non-crystalline InGaZnO4 formed by cooling at 3 kelvin per picosecond, Ga atom (bonded to 5 O; 2.07 Å from the defect) at an O vacancy holding two H (charge 0; as two H on metals; the missing O was bonded to 3 Ga; nearest metals Ga at 1.6 Å, Ga at 2.1 Å, Ga at 2.8 Å, Ga at 2.9 Å and Zn at 3.3 Å) by HSE06 on r2SCAN geometries (remark: such values missed their lab check; a learned potential made the glass; includes a lasting rearrangement of the glass) → ⁷¹Ga quadrupolar coupling constant C_Q 22.3 MHz